monoclinic ClOSb (P2₁/c, monoclinic) was studied in r²SCAN+rVV10, where its shear modulus μ equals 14 GPa and its Young's modulus of elasticity equals 36 GPa.

Within r²SCAN, the (11-21) surface of BaSr7Ga4Nb4O24 (P3m1) is found to have a surface energy σ of 1.27 J m⁻².